DFT results

| compound | symmetry | system | functional | remark | result |
|---|---|---|---|---|---|
| 2H-AlN | - | chlorine atom occupying a nitrogen lattice site, charge -1, spin 1/2, about Cs symmetry, nucleus: Al with 4 N at 1.87 to 1.90 Å, 5.22 Å from the atom with the most spin, mean of 2 alike | HSE06 hybrid DFT | the sign means little, as η is near 1 | ²⁷Al quadrupolar coupling constant -2.46 MHz; η 0.93 |
| α-Al<sub>2</sub>O<sub>3</sub> | R-3c | pair made of a germanium atom occupying an aluminum lattice site and hydrogen at an interstitial site, charge -1, spin 1/2, about C3 symmetry, nucleus: Al with 6 O at 1.90 to 1.93 Å, 2.99 Å from the atom with the most spin | HSE06 hybrid DFT | - | ²⁷Al quadrupolar coupling constant 1.50 MHz; η 0.00; site spin magnetisation (Voronoi-cell integration) -0.002 electrons; p-orbital spin population in the atom's PAW sphere -0.001 electrons; d contribution to the site's PAW-sphere spin magnetisation -0.001 electrons |